Simulation summary

Formula & Space group & Theory & Volume per atom [Å3/atom] \\
\hline
Ag2Au & I4/mmm & DFT (PBEsol) & 16.7 \\